Formula; Symmetry; Case; Theory; Remark; Result
H_i defect in amorphous In-Ga-Sn-Zn oxide (In:Ga:Sn:Zn = 2:1:1:2); -; 145-atom sample no. 6; DD-PBE0 + transition-state theory with r2SCAN prefactors; "a learned potential made the glass; the activation energy is too high, to judge by measurements on In-Ga-Zn oxides"; "log10 of the defect diffusivity in cm²/s, charge +1, 100 °C -22.4; log10 of the defect diffusivity in cm²/s, charge +1, 200 °C -17.6; log10 of the defect diffusivity in cm²/s, charge +1, 300 °C -14.5; log10 of the defect diffusivity in cm²/s, charge +1, 400 °C -12.4"
gaseous AlH2(SH); -; name: dihydrido(sulfanyl)aluminium; binary-encounter-Bethe (BEB) theory on G0W0 levels//ωB97X-D3(BJ); not checked against measurements; "electron-impact ionisation rate coefficient for Maxwellian electrons at kT = 2 eV 2.6e-16 m³/s; electron-impact ionisation rate coefficient for Maxwellian electrons at kT = 3 eV 2.2e-15 m³/s; electron-impact ionisation rate coefficient for Maxwellian electrons at kT = 5 eV 1.4e-14 m³/s; electron-impact ionisation rate coefficient for Maxwellian electrons at kT = 10 eV 6.9e-14 m³/s"
amorphous In-Zn-O with In:Zn = 5:1; -; "In atom (neighbours O at 2.12, 2.14, 2.16, 2.17, 2.19 and 2.28 Å; nearest metal In at 3.13 Å; 2.7 Å from the defect) at interstitial H (charge +1; as a hydroxyl; nearest metals In at 2.6 Å, In at 2.7 Å, In at 2.7 Å, In at 2.8 Å and In at 2.8 Å)"; HSE06 on r2SCAN geometries; "such values missed their lab check, which had only other elements; a learned potential made the glass"; "C_Q (e²qQ/h) of ¹¹⁵In -116 MHz; η (EFG) 0.76"
zincblende GaAs; -; oxygen–silicon complex (O_As–Si_As), charge -1, spin 1/2, about C1 symmetry, nucleus: Ga with 4 As at 2.45 to 2.46 Å, 4.05 Å from the atom with the most spin, the higher in isotropic coupling's size of 2 such; r2SCAN on HSE06 geometries; this charge is never the stable one; Voronoi spin population of the atom 0.027 electrons
tantalum silicide TaSi₂; P6₂22; iron diffusion via vacancies, on Ta's site, paired with a vacancy of Ta; optB86b-vdW on r2SCAN geometries; "the same calculation in r2SCAN missed its lab check; an upper bound; a lower path may be missing"; Ea for diffusion at constant cv 5.00 eV
wurtzite AlN; P6₃mc; hafnium–nitrogen complex (Hf_Al–Nᵢ), charge +1, spin 1/2, about C1 symmetry, nucleus: N with 1 N at 1.34 Å, 1 Al at 1.80 Å and 1 Hf at 2.05 Å, part of the defect and with the most spin; DD-PBE0 on HSE06 geometries; -; "isotropic ¹⁴N hfcc 22.6 MHz; dipolar hyperfine coupling T of ¹⁴N (A∥ = A_iso + 2T) 29.3 MHz; quadrupolar coupling constant CQ for nitrogen-14 -4.23 MHz; Voronoi spin population of the atom 0.557 electrons"
adsorbate-free β-Si₃N₄(0001); -; "surface Si atom (bonded to 4 N; 0.2 Å below the adsorbate-free surface's top heavy atom) beside reacted SF6 (split into F2S (on N) and 4 × F (on Si)), coverage 0.67 per nm²"; r2SCAN ΔSCF on r2SCAN+rVV10 geometries; "its lab check passed, but had no case like this; the surface is metastable, as it has a lower form; other products may be lower"; "binding energy Eb of the silicon 2p3/2 level with respect to the vacuum level of the surface without adsorbates (calibrated to one measured line) 107.03 eV; EB(Si 2p3/2) − EB(substrate Si 2p3/2) 0.22 eV; initial-state Si 2p3/2 chemical shift referenced to the substrate signal 0.03 eV; final-state term of ΔEB(Si 2p3/2) relative to the substrate peak 0.19 eV"
bare monoclinic HfO2(-111); -; "C atom (bonded to H, 2 C and Co; one of 5 alike) of intact adsorbed CoCp(CO)2, coverage 0.76 per nm²"; r2SCAN on r2SCAN+rVV10 geometries; -; "C Bader charge (ground state) -0.15 e; QTAIM charge of C in the presence of the core hole, including the hole's charge -1.23 e; increase in the adsorbate's Bader electron population with the core hole (an overestimate of the charge transfer) 0.20; highest minus lowest initial-state C 1s core-level shift (CLS) among like atoms 0.14 eV"
initially bare Ge(100), with buckled dimers (p(2×2)), after adsorbing 3.1 I per nm²; -; removal of one surface atom as GeI(g), 1.28 nm² cell; RPBE//r2SCAN+rVV10; "not checked against measurements; an upper bound"; E_removal (easiest site found, any ligands from the surface) 3.05 eV
(111) SrF₂; -; reaction Sr(OCH3)2* → Sr vacancy + Sr(OCH3)2(g) at a top Sr atom (originally bonded to 7 F), 1.29 nm² cell; ωB97M-V//r2SCAN+rVV10; not checked against measurements; etch product desorption energy 6.53 eV
a-In–Ga–Zn–O with cation ratio In:Ga:Zn = 2:1:3; -; "O atom (bonded to 4 In; 3.93 Å from the defect) at an O vacancy with one H 2.6 Å away (charge -1; as H on metal; the missing O was bonded to 3 In and 1 Zn; the metals nearest to the vacant site are In at 1.8 Å, Zn at 2.3 Å, In at 2.3 Å, In at 2.6 Å and Zn at 2.8 Å)"; LAK on r2SCAN geometries; "such values missed their lab check; a learned potential made the glass; it may ionize in a larger cell; metals trap two of the electrons, and in HSE06 such forms are almost never as stable as charge +1"; ¹⁷O QCC (C_Q) -2.27 MHz
amorphous Ga-Zn-O with Ga:Zn = 1:5; -; "O atom (neighbours Zn at 1.83 Å (which has 4 O), Zn at 1.86 Å (4 O), Zn at 1.91 Å (4 O); 2.74 Å from the defect) at an O vacancy (charge +2; the missing O was bonded to 1 Ga and 2 Zn; nearest metals Ga at 2.4 Å, Zn at 2.7 Å, Zn at 2.7 Å, Zn at 2.7 Å and Zn at 2.8 Å), 1 eV broadening, energy scale calibrated to ZnO's measured peak"; r2SCAN with a full core hole; "not checked against measurements; a learned potential made the glass"; "O K-edge absorption intensity at the top of peak 1 of 2 (as a cross section) 0.96 Mb; X-ray absorption cross-section σ at the 2nd of 2 O K-edge peaks 0.47 Mb"
bixbyite In2O3; Ia-3; Rh on In's site, charge +1, spin 1/2, on the In site with 6 O at a mean 2.18 Å, about Ci symmetry, nucleus: In with 6 O at 2.13 to 2.24 Å, 3.34 Å from the atom with the most spin, mean of 2 alike; PBEsol on HSE06 geometries; -; "CQ(¹¹⁵In) 131 MHz; Voronoi spin population of the atom -0.001 electrons"
uncoated rutile-phase SnO₂(110); -; ordered monolayer of the thiol C12H23F3S (R-SH → RS* + H*, R = 12,12,12-trifluorododecyl, H* on a surface anion), 2.33 molecules per nm², 1 per cell; BEEF-vdW on rev-vdW-DF2 geometries; "not checked against measurements; sensitive to the slab's thickness"; reaction energy per molecule relative to the uncoated surface and gas-phase molecules (negative = favorable) -2.41 eV
gallium aluminum arsenide Ga₇AlAs₈; F-43m; manganese interstitial defect (Mnᵢ), an ordered alloy, in the growth that favours it most, with chemical potentials relative to the elements of -0.37 eV for Mn; r2SCAN with HSE06 band edges; "a lower state may be missing; not checked against measurements"; "defect formation energy at the valence band maximum (q = +2) 0.51 eV; defect formation energy at the valence band maximum (q = +1) 1.45 eV; defect formation energy at mid-gap 1.99 eV"
HfSiO₄; I4₁/amd; fluorine–yttrium complex (F_O–Y_Hf), charge +1, spin 1/2, about Cs symmetry, nucleus: O with 1 Si at 1.69 Å, 1 Hf at 2.27 Å and 1 Y at 2.45 Å, with the most spin; r2SCAN on HSE06 geometries; in a test radical the isotropic part was over 25% off the all-electron value; "a_iso(¹⁷O) -51.7 MHz; anisotropic ¹⁷O hyperfine coupling constant b (A∥ = a + 2b) -67.6 MHz"
reaction Ti(CH3)2Cp2(g) + Si2H6(g) → TiSi2(s) + 4 CH3CCH(g) + 3 H2(g); -; -; r2SCAN+rVV10//rev-vdW-DF2; this method missed its lab check, putting depositions too far uphill; "E_elec(products) − E_elec(reactants) 6.34 eV; ΔG at 200 °C with each gas at 1 bar 2.39 eV; ΔG at 300 °C with each gas at 1 bar 1.64 eV; ΔG at 400 °C with each gas at 1 bar 0.90 eV"
sinoite (Si₂ON₂); -; phosphorus replacing silicon (P_Si); HSE; this charge state isn't settled; "nearest-neighbour P–N distance, charge state -3 1.74 Å; displacement of P from the lattice site in charge state -3 0.57 Å; nearest-neighbour P–N distance, charge state -5 1.80 Å; displacement of P from the lattice site in charge state -5 2.39 Å"
a-In–Ga–Zn–O with cation ratio In:Ga:Zn = 3:1:2; -; "O atom (bonded to 2 In and 1 Ga; 1.66 Å from the defect) at interstitial H (charge -1; as a hydroxyl; nearest metals Ga at 2.3 Å, Zn at 2.6 Å, In at 2.7 Å, Ga at 2.8 Å and In at 2.8 Å)"; r²SCAN; "such values missed their lab check; a learned potential made the glass; it may ionize in a larger cell; metals trap two of the electrons, and in HSE06 such forms are almost never as stable as charge +1"; "¹⁷O QCC (C_Q) 3.55 MHz; η (EFG) 0.18"
hydroxylated monoclinic ZrO2(-111), with 4.5 bridging OH per nm²; -; "F atom (bonded to C; one of 3 alike) of intact adsorbed CF3COOH, coverage 0.75 per nm²"; PBEsol ΔSCF on r2SCAN+rVV10 geometries; "not checked against measurements; at best metastable, as a reacted form is lower; a bond of the surface opens"; F 1s binding energy shift relative to F bonded to C in gas-phase CF₃COOH -1.92 eV
alpha-Al₂O₃; -; calcium–chlorine complex (Ca_Al–Cl_O), charge +1, spin 1/2, about C1 symmetry, nucleus: O with 4 Al at 1.87 to 2.22 Å and 1 O at 2.09 Å, with the most spin; r2SCAN on HSE06 geometries; in a test radical the isotropic part was over 25% off the all-electron value; "a_iso(¹⁷O) -85.9 MHz; anisotropic ¹⁷O hyperfine coupling constant b (A∥ = a + 2b) -79.4 MHz"
SiIOC(CH3)(CHC(CH3)(O)) adsorbed on Ni/Si-terminated NiSi(010) (axes b < a < c); -; -; r2SCAN+rVV10//rev-vdW-DF2; the same calculation in rev-vdW-DF2 missed its lab check; formation energy relative to CH₄(g), H₂O(g), SiH₄(g), HI(g) and H₂(g) 1.12 eV
single Cl atom on free-standing graphene with a divacancy whose 4 edge carbons are substituted by N; -; where it lands; rev-vdW-DF2 on r2SCAN+rVV10 geometries; -; total magnetic moment 1 μ_B
gas-phase PdF(acac) → PdF + acac; -; acac: acetylacetonato; PBE0-D3(BJ)//ωB97X-D3(BJ); not checked against measurements; bond dissociation energy (BDE) at 0 K 2.78 eV